DFT results

Q: What does r2SCAN give for a (0001)-oriented surface of strontium-intercalated graphite (SrC$_{6}$) (terminated by a half layer of Sr over 6 C)?
A: The work function is 2.93 eV.

Task: estimate the r2SCAN result for a (0001)-oriented surface of hexagonal Ir$_{3}$ScB$_{2}$ (#191) (terminated by a half layer of ScB$_{2}$ over 3 Ir).
Answer: work function 4.02 eV

Q: What does r2SCAN give for a (10$\bar{1}$0)-oriented surface of hexagonal Pd$_{5}$Ba (#191) (terminated by a half layer of BaPd over Pd)?
A: The work function is 2.80 eV.

Task: estimate the r2SCAN result for a (010)-oriented surface of monoclinic ZnCu$_{2}$GeTeS$_{3}$ (#8) (terminated by ZnGeTeS over Cu).
Answer: work function 5.43 eV

Q: What does r2SCAN give for the (001) surface of Fe5CoGe6 (P2/m) (ending in Ge over FeCo)?
A: The work function is 4.54 eV.

Q: What does r2SCAN give for a (001)-oriented surface of tetragonal Al$_{3}$Ga$_{4}$InBa$_{2}$ (#115) (terminated by a half layer of Ba over Al)?
A: The work function is 2.39 eV.

Q: What does r2SCAN give for a (101)-oriented surface of tetragonal IrMoTa$_{6}$ (#139) (terminated by Ta over Ta and Mo)?
A: The work function is 3.81 eV.

Task: estimate the r2SCAN result for the (010) surface of La5V3O7S6 (Pmmn) (ending in LaVOS2 over O).
Answer: work function 3.85 eV

Q: What does r2SCAN give for a (101)-oriented surface of gamma-CuTi-type AgZr (terminated by Zr over Zr)?
A: The work function is 3.48 eV.

Q: What does r2SCAN give for the (100) surface of half-Heusler ScPtSb (F-43m) (ending in ScSb over Pt)?
A: The work function is 3.37 eV.

Task: estimate the r2SCAN result for a (001)-oriented surface of orthorhombic Mn$_{2}$Sc (#63) (terminated by Mn over Sc).
Answer: work function 3.35 eV

Task: estimate the r2SCAN result for a (10$\bar{1}$1)-oriented surface of trigonal FeMnGe (#164) (terminated by Mn over Ge).
Answer: work function 4.12 eV